First-principles data

Crystal; System; Method; Remark; Result
low-density a-InGaZnO4 model with ρ = 5.24 g·cm⁻³; "O atom (of a hydroxyl; neighbours Ga at 1.87 Å (which has 4 O), Zn at 2.01 Å (5 O); H at 0.968 Å; 0.97 Å from the defect) at interstitial H (charge -1; as a hydroxyl; nearest metals Ga at 2.4 Å, Zn at 2.5 Å, Ga at 2.6 Å, Zn at 2.6 Å and Zn at 3.0 Å)"; HSE06 on r²SCAN geometries; "such values missed their lab check; a learned potential made the glass; metals trap two of the electrons, and in HSE06 such forms are almost never as stable as charge +1; includes a lasting rearrangement of the glass"; "¹⁷O quadrupolar coupling constant C_Q -6.78 MHz; asymmetry ηQ of the quadrupole coupling tensor 0.68"
a-InGaZnO (In:Ga:Zn = 4:2:3); "O atom (bonded to 1 In, 2 Ga and 1 Zn; 3.43 Å from the defect) at interstitial H (charge -1; as H on metal; nearest metals Zn at 1.7 Å, Zn at 1.8 Å, In at 2.4 Å, In at 3.2 Å and Ga at 3.2 Å)"; r²SCAN; "such values missed their lab check; a learned potential made the glass; usually not the lowest form at this charge; includes a lasting rearrangement of the glass"; "¹⁷O quadrupolar coupling constant C_Q 2.72 MHz; asymmetry ηQ of the quadrupole coupling tensor 0.23"
a-In-Ga-O (cation ratio In:Ga = 3:1); O atom (bonded to 3 Ga at 1.87 to 1.93 Å), no defects, quench #2; r²SCAN with semicore states; "such values missed their lab check; a learned potential made the glass"; ¹⁷O quadrupolar coupling constant C_Q 7.34 MHz